Calculated properties

Q: What does r2SCAN+rVV10 give for the band of the O-H stretch of weakly hydrogen-bonded OH bonded to Si (one mode per cell) at the reacting site before the step Si-O-H* + HfCl4 → Si-O-HfCl3* + HCl (earlier: SiCl4 binds at O-H and loses Cl as HCl, then H2O replaces the grafted group's Cl with OH, releasing HCl (three times)) on Q³ α-cristobalite SiO₂(101) surface (4.9 SiOH nm⁻²) (1.6 nm² cell)?
A: The mean bond length ⟨r⟩ of the stretching bonds is 0.965 Å, the bond-parallel Cartesian force constant k∥ between the two bonded atoms is 48.7 eV/Å² and the H···O hydrogen bond distance is 2.57 Å.